First-principles data

YSc4GaN6 (space group Cmmm) by DFT-r2SCAN => conduction-band effective mass 0.29 m_0
Sn2Ge5Si (space group Pm) by GFN1-xTB (tight binding) => average volume per atom 25 Å^3/atom
skippenite (Bi2Se2Te) (space group R-3m), 2D slab, 3 layers by HSE06@PBE => ionization energy 5.7 eV
B27 titanium monosilicide, neutral Ti vacancy, 32-atom cell, Ti-rich by DFT-r2SCAN => defect formation energy 3.5 eV
WSSe (space group R3m), 2D slab, 1 layer by DFT-PBE (remark: doubtful) => ionization energy 5.0 eV
Cu2Mn2AsSb (space group P4mm), neutral As vacancy, 24-atom cell, from the pure elements by DFT-PBEsol => defect formation energy 1.0 eV
Hf3TiO8 (space group Immm) by DFT-PBEsol => maximum zone-centre phonon frequency ω_max of the modelled cell 804.1 cm⁻¹, ΔH_mix relative to TiO2 (P42/mnm) and HfO2 (P42/mnm) 17.74 meV atom⁻¹
Ni2HgSi (110) surface (space group P4/mmm), 16.1 Å film by DFT-PBE => N(E) within ~0.2 eV of EF 0.468 states/eV per atom
Ti3O2 (10-11) surface (space group R-3c), 6.3 Å film by MACE-MPA-0 (machine-learned potential) => E_surf 1.7 J m-2
Ag6InSn (space group P4/mmm), Pb substitutional on In, 1 in 4 by DFT-PBEsol => ΔE_sub 0.7 eV
TaW, (100) surface slab, about 8 Å thick, with Mo for the outermost Ta by DFT (LDA) => WF 3.7 eV
WGeSi (001) surface (space group Cmcm), 6.9 Å film by PW91 (remark: doubtful: it includes the strain energy of another functional's geometry) => E_surf 1.8 J m-2
Pb4SnSe3Te2 (space group R3m), (11-20) surface, 8.9 Å film by HSEsol => calculated lowest direct band-gap energy E_dir 1.488 eV
CsRbSnBr6 (space group F-43m) by HSE06@PBE => calculated energy gap between occupied and unoccupied states 2.296 eV
Al2PAs (11-20) surface (space group R3m), 7.9 Å film by HSE03 => ionization energy 5.9 eV
PtPdTe4 (space group P21/c) by rev-vdW-DF2 => unit cell dimension a 6.671 Å, lattice constant b 6.657 Å, unit cell dimension c 6.641 Å